First-principles data

hexagonal YScO3 (space group P6_3cm) was studied in r2SCAN, where its shear modulus G equals 76 GPa and its elastic modulus (E) equals 197 GPa.
triclinic YScZrO5 (space group P-1) was studied in r2SCAN, where its mean atomic volume equals 13 A^3/atom.
Within r2SCAN+rVV10, the (20-3) face of monoclinic C5H5N3S3 (space group C2/c) is found to have a specific surface energy of 0.2 J m⁻².
Within r2SCAN, monoclinic Li6O2(O2) (space group C2/m) is found to have a formation energy from the elements of -1.8 eV/atom.
Within r2SCAN, calcite-type InBO3 is found to have a net magnetic moment μ of 0.0 μ_B/atom.
Within r2SCAN, orthorhombic MoOCl2 (space group Immm) is found to have a maximum hopping amplitude t_max of the frontier d bands of 0.674 eV, an energy spread of the frontier d-orbital levels of 4.46 eV, a frontier d-band width W of 6.90 eV and an electronic dimensionality from the connectivity of the dominant hopping integrals of 2.
Within r2SCAN, Mn2Pd3S6 (space group R-3m) is found to have an energy by which FM order is favored over the best competing order of 127 meV per magnetic atom.
Within r2SCAN, triclinic P2Se5 (space group P-1) (spin polarisation off) is found to have a volumetric mass density of 3.41 g/cc and a cohesive energy Ec of 2.79 eV/atom.